Calculations on an In atom (with a share of the trapped electrons; neighbours O at 2.16, 2.19, 2.20 and 2.30 Å; nearest metal In at 2.77 Å; 4.82 Å from the defect) at interstitial H (charge -1; as a hydroxyl; nearest metals In at 2.4 Å, In at 2.5 Å, In at 2.5 Å, In at 2.6 Å and Ga at 3.0 Å) in a-InGaO (In:Ga = 2:1) with DFT-r2SCAN (remark: such values missed their lab check, which had only other elements; a learned potential made the glass; metals trap two of the electrons, and in HSE06 such forms are almost never as stable as charge +1; includes a lasting rearrangement of the glass) yield an indium-115 quadrupolar coupling C_Q of 120 MHz and an electric field gradient asymmetry parameter of 0.29.